{"compound": "the reaction Ta(CH3)3Cl2* → Ta(CH3)3Cl* + Cl* on Si-terminated TaSi2(10-12) precovered with 6.5 CH3 per nm²", "system": "1.53 nm² cell", "method": "RPBE//rev-vdW-DF2", "remark": "the surface itself rearranges; the saddle has no imaginary mode on a rigid slab; the layer rearranges into a higher form than its reference, and a lower one may exist; the reactant is unbound in this method, so this means little", "transition-state energy relative to the adsorbed reactant [eV]": 4.12}
{"compound": "C2H6* → C2H5* + H* on Ir(100)", "method": "RPBE//rev-vdW-DF2", "remark": "the reactant is unbound in this method, so this means little", "transition-state energy relative to the adsorbed reactant [eV]": 0.53}
{"compound": "the reaction Al(N(CH3)2)I* → Al(N(CH3)2)* + I* on Al/Cu-terminated θ-CuAl2(101)", "method": "rev-vdW-DF2", "remark": "this method missed its lab check; the surface itself rearranges", "transition-state energy relative to the adsorbed reactant [eV]": 0.32}
{"compound": "the reaction Al(CH3)3Cl* → Al(CH3)3* + Cl* on Al/Cu-terminated η2-CuAl(001) (axes b < c < a)", "method": "rev-vdW-DF2", "remark": "this method missed its lab check; the saddle has no imaginary mode on a rigid slab; an earlier saddle may be higher", "transition-state energy relative to the adsorbed reactant [eV]": 0.10}
{"compound": "dmap release from surface-bound AlH2(dmap) on Al-terminated NiAl(100), with both fragments remaining adsorbed", "system": "dmap: 1-dimethylamino-2-propoxide", "method": "RPBE//rev-vdW-DF2", "remark": "only an estimate, as no saddle converged", "transition-state energy relative to the adsorbed reactant [eV]": 1.60, "E_a,app (from the gas-phase reactant) [eV]": -0.42}
{"compound": "reaction CoCp(CO)2* → Co(CO)2* + (Cp)* on Co/Si-terminated CoSi(100) precovered with 5.1 I per nm²", "system": "1.56 nm² cell", "method": "rev-vdW-DF2", "remark": "this method missed its lab check on clean surfaces' barriers; DFT didn't follow the whole path", "transition-state energy relative to the adsorbed reactant [eV]": 1.40, "E_a,app (from the gas-phase reactant) [eV]": 0.83}
{"compound": "cleavage of SiH2Cl2* into SiHCl2* + H* on a NiSi2(111) slab terminated by Si and pre-covered by 5.2 CH2CHCH2 per nm²", "system": "1.15 nm² cell", "method": "RPBE//rev-vdW-DF2", "remark": "the surface itself rearranges; the layer has a lower arrangement that the search missed; the barrier may be too high, as the path starts above the reactants' lowest state; the layer rearranges into a higher form than its reference, and a lower one may exist; the search may have missed a lower arrangement of the layer; the reactant is unbound in this method, so this means little", "transition-state energy relative to the adsorbed reactant [eV]": 2.81}
{"compound": "reaction NiCp(NO)* → Ni(NO)* + (Cp)* on Ni/Si-terminated NiSi(111) precovered with 5.2 CH3 per nm²", "system": "1.16 nm² cell", "method": "r2SCAN+rVV10//rev-vdW-DF2", "remark": "the same calculation in rev-vdW-DF2 missed its lab check on clean surfaces' barriers; the layer rearranges into a higher form than its reference, and a lower one may exist; an adsorbed state may be short-lived; a lower path may have been missed", "transition-state energy relative to the adsorbed reactant [eV]": 2.16}
{"compound": "reaction SiH2I2* → SiHI2* + H* on Si-terminated IrSi(011) (axes b < a < c) precovered with 2.5 CH2CHCH2 per nm²", "system": "1.57 nm² cell", "method": "r2SCAN+rVV10//rev-vdW-DF2", "remark": "the same calculation in rev-vdW-DF2 missed its lab check on clean surfaces' barriers; it may split as it lands", "transition-state energy relative to the adsorbed reactant [eV]": 0.31}
{"compound": "conversion of adsorbed 1,3-cyclohexadiene into cyclo[CH2CHCHCHCHCH]* and H* on Rh(111) precovered with 7.9 CO/nm²", "system": "1.01 nm² cell, chd: 1,3-cyclohexadiene", "method": "rev-vdW-DF2", "remark": "this method missed its lab check on clean surfaces' barriers", "transition-state energy relative to the adsorbed reactant [eV]": 0.25, "reverse activation barrier from the separately adsorbed products [eV]": 0.52}
{"compound": "Al–Br bond scission in adsorbed Al(CH3CH(CH2)CH3)Br on Al-terminated D023-ZrAl3(110), giving Al(CH3CH(CH2)CH3)* + Br*", "method": "RPBE//rev-vdW-DF2", "transition-state energy relative to the adsorbed reactant [eV]": 0.11}
{"compound": "the reaction CO* → C* + O* on Ni-terminated δ-Ni2Si(100) (axes b < a < c) precovered with 5.7 CO per nm²", "system": "1.05 nm² cell", "method": "r2SCAN+rVV10//rev-vdW-DF2", "remark": "the same calculation in rev-vdW-DF2 missed its lab check on clean surfaces' barriers", "transition-state energy relative to the adsorbed reactant [eV]": 2.02, "reverse activation barrier from the separately adsorbed products [eV]": 0.72, "E_a,app (from the gas-phase reactant) [eV]": 0.40, "difference in gas-referenced transition-state energy between the covered and clean surfaces (covered − clean) [eV]": 0.09}
{"compound": "the reaction CH2CCHC* → CH2CCC* + H* on Co/Si-terminated CoSi2(110)", "method": "RPBE//rev-vdW-DF2", "transition-state energy relative to the adsorbed reactant [eV]": 1.11}
{"compound": "reaction Ru(acac)2(CO)2* → Ru(acac)2(CO)* + CO* on Ru(0001) precovered with 5.7 NH per nm²", "system": "1.59 nm² cell, acac: acetylacetonate", "method": "RPBE//rev-vdW-DF2", "remark": "the reactant is unbound in this method, so this means little", "transition-state energy relative to the adsorbed reactant [eV]": 0.31}
{"compound": "the reaction SiN(CH2CH(CH3)(O))(CH3)2* → dmap* + Si* on Ni(111)", "system": "dmap: 1-dimethylamino-2-propoxide", "method": "RPBE//rev-vdW-DF2", "transition-state energy relative to the adsorbed reactant [eV]": 0.18}
{"compound": "decomposition of chemisorbed or physisorbed Hf(NH)F3 to surface-bound Hf(NH)F2 and F on Hf/N-terminated HfN(100)", "method": "r2SCAN+rVV10//rev-vdW-DF2", "remark": "the same calculation in rev-vdW-DF2 missed its lab check", "transition-state energy relative to the adsorbed reactant [eV]": 1.48}
{"compound": "decomposition of SiF2* into SiF* and F* over Si/Ti-terminated TiSi2(131) in the C54 phase (lattice constants ordered a < b < c)", "method": "RPBE//rev-vdW-DF2", "transition-state energy relative to the adsorbed reactant [eV]": 0.04, "E_a,app (from the gas-phase reactant) [eV]": -1.93}
{"compound": "AlH(CH3)Cl(a) → Al(CH3)Cl(a) + H(a) on the Al-terminated (10-11) face of Ni2Al3", "method": "optB88-vdW//rev-vdW-DF2", "remark": "the same calculation in rev-vdW-DF2 missed its lab check", "transition-state energy relative to the adsorbed reactant [eV]": 0.44, "E_a,app (from the gas-phase reactant) [eV]": -1.91}
{"compound": "MoOCl4* → MoCl4* + O* on Mo(110) already carrying 14.3 × 10¹⁴ Zn adatoms/cm²", "system": "1.12 nm² cell", "method": "r2SCAN+rVV10//rev-vdW-DF2", "remark": "the same calculation in rev-vdW-DF2 missed its lab check on clean surfaces' barriers; only an estimate, as no saddle converged", "transition-state energy relative to the adsorbed reactant [eV]": 1.25, "E_a,app (from the gas-phase reactant) [eV]": -1.93}
{"compound": "surface reaction NbCl5_ad → NbCl4_ad + Cl_ad on Si-terminated NbSi2(10-12) in the presence of 16.9 coadsorbed Nb per nm²", "system": "1.53 nm² cell", "method": "RPBE//rev-vdW-DF2", "remark": "the surface itself rearranges; the layer rearranges into a lower form than its reference; an adsorbed state may be short-lived; it may split as it lands; counts from the reactant's rearranged layer; the top may be too high, as its layer is in a higher form than the reactant's; the layer is metastable; only an estimate, as no saddle converged", "transition-state energy relative to the adsorbed reactant [eV]": 0.18}
{"compound": "the reaction cyclo[C(CH3)(SiCl3)CHCHCHCH]* → (MeCp)* + SiCl3* on Si-terminated HfSi(210) (axes b < c < a)", "method": "rev-vdW-DF2", "remark": "this method missed its lab check", "transition-state energy relative to the adsorbed reactant [eV]": 0.88, "E_a,app (from the gas-phase reactant) [eV]": -0.33}
{"compound": "SiCl2CH3* → CH3* + SiCl2* on Si-terminated Mo5Si3(110)", "method": "r2SCAN+rVV10//rev-vdW-DF2", "remark": "the same calculation in rev-vdW-DF2 missed its lab check", "transition-state energy relative to the adsorbed reactant [eV]": 1.19}
{"compound": "AlH(CH3)2* → AlH(CH3)* + CH3* on I-precovered (5.2 nm⁻²) Al/Sc-terminated Al3Sc(111)", "system": "1.16 nm² cell", "method": "optB88-vdW//rev-vdW-DF2", "remark": "the same calculation in rev-vdW-DF2 missed its lab check on clean surfaces' barriers; an adsorbed state may be short-lived; only an estimate, as no saddle converged", "transition-state energy relative to the adsorbed reactant [eV]": 0.91}
{"compound": "CH3N(CH)CH2* → CH3NCH2* + CH* on Pt(111)", "method": "optB88-vdW//rev-vdW-DF2", "remark": "the same calculation in rev-vdW-DF2 missed its lab check", "transition-state energy relative to the adsorbed reactant [eV]": 1.36}